Calculated properties

Bi$_{2}$MnTe$_{4}$, two-dimensional crystal, 2L, θ = 0°, Te aligned over a deeper Te atom / PBE+D3(BJ) / electron affinity (EA) 4.10 eV
GeSb2Se4, sheet / rev-vdW-DF2 / a-axis length 3.990 Å / average nearest-neighbor distance ⟨d$_{NN}$⟩ 2.785 Å / height difference Δz between the highest and lowest atoms 10.53 Å
Hf2N2IBr, sheet / HSE06@PBE (remark: doubtful) / electron affinity (EA) 3.86 eV
IrRu (#123), 1/1 superlattice / DFT-PBE / mass per unit volume 17.24 g/cc / average nearest-neighbor distance ⟨d$_{NN}$⟩ 2.711 Å / a-axis length 2.711 Å / c lattice constant 3.846 Å / mean Ir–neighbor distance (12 nearest neighbors) 2.713 Å / mean Ru–neighbor distance (12 nearest neighbors) 2.713 Å
AsSbSe$_{2}$Te, two-dimensional crystal, double layer, interlayer rotation 180°, Se at the Te top site / r²SCAN+D3(BJ) (remark: doubtful) / electron affinity (EA) 4.78 eV
BiSbSe$_{2}$Te, two-dimensional crystal, parallel bilayer, Se-on-Sb stacking / HSEsol / theoretical direct gap E$_{g}$,dir 1.061 eV
MoWSe$_{2}$S$_{2}$ (#156), 2/2 superlattice / PBE+D3(BJ) / mass per unit volume 7.489 g/cc / average nearest-neighbor distance ⟨d$_{NN}$⟩ 2.448 Å / a-axis length 3.214 Å / c lattice constant 12.44 Å / mean Se–neighbor distance (3 nearest neighbors) 2.527 Å / mean S–neighbor distance (3 nearest neighbors) 2.409 Å
MoCrW$_{2}$N$_{4}$ (#187), 2/2 superlattice / DFT-PBEsol / mass per unit volume 12.47 g/cc / average nearest-neighbor distance ⟨d$_{NN}$⟩ 2.118 Å / a-axis length 2.823 Å / c lattice constant 22.06 Å / mean Mo–neighbor distance (6 nearest neighbors) 2.209 Å / mean Cr–neighbor distance (6 nearest neighbors) 2.079 Å
CuNiRh (#156) / DFT (LDA) / magnetic moment per atom 0.27 μB per atom
InMgH$_{3}$ (#221) / MACE-MPA-0 (machine-learned potential) / V/N 12.4 Å³/atom
PtSeTe (#156) / DFT-PBE / theoretical band gap 0.00 eV
molybdenum(IV) telluride (MoTe$_{2}$), two-dimensional crystal, 180°-twisted bilayer with Te in the hollow position / HSE06@PBE (remark: doubtful: the step to a band edge, which was taken from another method's bands, may not hold here) / electron affinity (EA) 3.48 eV
Ti4CoNiCu2 (P4mm), 1 + 1 superlattice / DFT-PBEsol / theoretical band gap 0.00 eV
Pb2CSi (P-4m2) / DFT-PBEsol / formation enthalpy 1.10 eV per atom
ZrSeTe, sheet, two layers, parallel, Te over Se / PBE+D3(BJ) (remark: doubtful) / electron affinity (EA) 5.19 eV
Co2Pt2CuNi (Pmm2), 1 + 1 superlattice / DFT (LDA) (remark: doubtful: it includes the strain energy of another functional's geometry) / formation enthalpy -0.03 eV per atom
AlCrMoC (#186) / PET-OMat-S (machine-learned potential) / formation enthalpy -0.20 eV per atom
A15 GaNb$_{3}$ (#223) / DFT-PBEsol / formation enthalpy -0.21 eV per atom
titanium(IV) selenide (TiSe$_{2}$), two-dimensional crystal, 2L, θ = 0°, Se aligned over a deeper Se atom / DFT-PBE / mean density of states in a window of roughly ±0.2 eV centred on E$_{F}$ 0.287 states/eV per atom
In6As4SbP (P3m1), 1 + 1 superlattice / DFT-PBE (remark: doubtful: it includes the strain energy of another functional's geometry) / formation enthalpy -0.19 eV per atom
MoAlN2 (P3m1) / SevenNet-l3i5 (machine-learned potential) / formation enthalpy -0.64 eV per atom
CdInAlS4, sheet, two layers, turned 180°, S over S / DFT (LDA) (remark: doubtful) / electron affinity (EA) 4.41 eV
Al$_{2}$Cr$_{2}$MoNbC$_{2}$ (#156), 2/2 superlattice / DFT (LDA) / mass per unit volume 6.383 g/cc / average nearest-neighbor distance ⟨d$_{NN}$⟩ 2.162 Å / a-axis length 2.928 Å / c lattice constant 25.99 Å / mean Nb–neighbor distance (3 nearest neighbors) 2.151 Å / mean Mo–neighbor distance (3 nearest neighbors) 2.095 Å
Al$_{2}$GaInAs$_{3}$Sb (#1), 1/1 superlattice / PET-MAD-S 1.6 (machine-learned potential) / polycrystalline shear modulus in the Voigt-Reuss-Hill approximation 32.88 GPa / Hill-averaged Young's modulus 83.42 GPa / ω$_{max}$(Γ) of the simulation cell 349.5 1/cm
scandium orthoniobate (ScNbO$_{4}$) (#65) / WC (remark: doubtful: it includes the strain energy of another functional's geometry) / formation enthalpy -3.11 eV per atom
Ta2MoWN4 (P-6m2), 1 + 1 superlattice / PET-OMat-S (machine-learned potential) / formation enthalpy -0.73 eV per atom
RuZrPbSnO$_{6}$ (#160), 1/1 superlattice / DFT-PBE (remark: doubtful) / degree of spin polarisation around E$_{F}$ -65.33 %
Li2Ag4SnGe (P4/mmm), 1 + 1 superlattice / DFT-PBEsol / V/N 16.6 Å³/atom
inverse perovskite SnSr$_{3}$O / DFT-PBE (remark: doubtful: it includes the strain energy of another functional's geometry) / formation enthalpy -1.48 eV per atom
Heusler TiMnCo$_{2}$ (#225) / DFT-PBE / formation enthalpy -0.30 eV per atom
indium(II) sulfide (InS), two-dimensional crystal, 180°-twisted bilayer with S in the hollow position / PBEsol+D3 / theoretical band gap 1.22 eV
ZnBiHf (#59), 2/2 superlattice / DFT (r2SCAN) / mean Hf–neighbor distance (4 nearest neighbors) 2.867 Å